DFT results

r2SCAN run on orthorhombic intermetallic MgAuGa [Pnma] finished: real relative permittivity (n² − k²) at 633 nm = -8.4, imaginary part of the dielectric constant at a wavelength of 633 nm = 13